Calculated properties

| Formula | Symmetry | System | Method | Remark | Result |
|---|---|---|---|---|---|
| alpha-quartz SiO2 | P3221 | Al on Si's site, charge +1, spin 1, about C2 symmetry, nucleus: O with 2 Si at 1.59 to 1.64 Å, 2.55 Å from the atom with the most spin, mean of 2 alike | r2SCAN on HSE06 geometries | HSE06, which gave the structure, may spread the hole too far | e²qQ/h for ¹⁷O -4.70 MHz; net spin within the atom's Voronoi cell 0.073 electrons |
| amorphous Si52N56H16 (a model of Si-rich SiN:H at 13 at.% H concentration) | - | reaction Si-Si + HF → Si-F + H-Si of one molecule with one Si-Si bond, at one 2.44 Å bond picked for a low product, with the attacked Si bonded to 3 N and 1 Si, and the leaving Si to 3 N and 1 Si at angles of 90°, 114° and 119° to the bond | r2SCAN+rVV10 | not checked against measurements; the glass is a bond-switching model | initial-state energy (molecule next to the bond) referenced to the free gas and the bare glass 0.78 eV |
| isolated Mo atom on F–Si(111) with one F bonded to every outermost Si atom | - | - | DFT (PBEsol) | the same calculation in r2SCAN+rVV10 missed its lab check on metal adatoms; the adatom is metastable, as it's lower once it enters or rearranges the surface; functionals disagree on its spin; an idealized termination | adsorption energy referenced to the isolated gas-phase atom (negative if bound) -3.475 eV |
| clean copper (111) surface | - | reaction [C4H9S]* + MoCl5 → Cl* + [C4H9S]MoCl4 at a full inhibitor layer of butanethiol (bound by BuSH → C4H9S* + ½ H2; 6.1 per nm²), less one molecule per cell,, 1.48 nm² cell, gas at 10 Pa | transition-state theory on optB88-vdW//r2SCAN+rVV10 | not checked against measurements; each molecule is taken to wait as the bound ion; from a constrained structure, not a true saddle; the adsorbed precursor is ionized, so this holds only at about one per cell; the top may be a constrained point on the way into the layer; with estimated vibrations | Ea(from adsorbed state, 400 °C) in the Arrhenius rate law 0.57 eV; lg(k/s⁻¹) for the reaction starting from the adsorbed state, 400 °C 7.9 |
| the gas-phase dissociation Ru(CO)3(py) → Ru(CO)3 + pyridine | - | py: pyridine | ωB97M-V//ωB97X-D3(BJ) | not checked against measurements | bond dissociation energy at 0 K 1.53 eV |
| Ge(100)-(2×1):Cl with one Cl on each dimer atom | - | etch step (*Ge)2(*GeCl)GeCl → the surface without it + GeCl2(g) (GeCl2 leaving, with its neighbour's Cl), 1.28 nm² cell | RPBE//r2SCAN+rVV10 | r2SCAN+rVV10 missed its lab check on barriers; a lower path may exist; for the first to leave a perfect terrace; the products lie above the transition state; the saddle covers only part of the step | activation energy 1.91 eV; overall barrier including desorption (largest rise from any state to a later one) 1.91 eV |
| adsorbate-free Rh(111) | - | N atom (bonded to H and 2 C, and to Rh of the surface) of intact adsorbed HNMe2, coverage 1.01 per nm² | RPBE ΔSCF on r2SCAN+rVV10 geometries | its lab check passed, but had no case like this | Fermi-referenced N 1s XPS binding energy calibrated to a single measured peak 399.93 eV |
| cubic CaF2 | - | vacancy-H pair (V_Ca–H_i), in its lowest form at each charge | HSEsol | not checked against measurements | ε(-/0) − Ev 1.48 eV; pressure coefficient of the (0/-1) transition level relative to the valence band maximum 30 meV/GPa; d(EC − ET)/dp, 0/-1 level 39 meV/GPa |
| NiSi(010) surface step CH3CH2CH2CH(ad) → CH3CH2CH2C(ad) + H(ad) (Ni/Si-terminated, cell edges b < a < c) | - | - | RPBE//rev-vdW-DF2 | not checked against measurements | reaction energy E_rxn, non-interacting separate adsorbates 0.32 eV |
| amorphous Al2O3 surface with 7.2 F atoms per nm² | - | tricarbonyl(trimethylenemethane)ruthenium adsorbed, 1.11 nm² cell | ωB97M-V//r2SCAN+rVV10 | not checked against measurements; one patch of a glass that a learned potential made; the slab has a lower form | non-dissociative adsorption energy (negative if bound) -1.06 eV |
| AlAs | - | Al-site Si | r2SCAN meta-GGA | - | net atomic charge of Si from Bader analysis, defect charge state +1 1.16 e |
| free-standing (001) slab of monoclinic (P21/c) HfO2 with 8 cation layers | - | with 2 × (O replaced by 2 F) on each face per 26 Å² cell | r2SCAN+rVV10 | not checked against measurements | average bond length in cation layer 1 from the surface (averaged over both surfaces) 2.074 Å; average bond length in cation layer 2 from the surface (averaged over both surfaces) 2.128 Å; average bond length in cation layer 3 from the surface (averaged over both surfaces) 2.125 Å; average bond length in cation layer 4 from the surface (averaged over both surfaces) 2.125 Å |